DFT results

[r2SCAN+rVV10] SiO2 (amorphous, surface OH: 4.1 nm⁻²), band of the rock of CH3 bonded to N (mixed with the antisymmetric deformation of CH3 bonded to N; the highest in wavenumber of 3 such; one mode per cell) at the reacting site before the step O-H* + (O)2Hf(C5H5)(NMe2)* → (O)3Hf(C5H5)* + HNMe2 (earlier: HfCp(NMe2)3 binds at O-H and loses NMe2 as HNMe2, then the grafted group loses NMe2 as HNMe2 to another O-H), simulation cell of 1.5 nm² (remark: such values missed their lab check in r2SCAN+rVV10; one small patch, and a learned potential made the glass): harmonic wavenumber = 1278 cm-1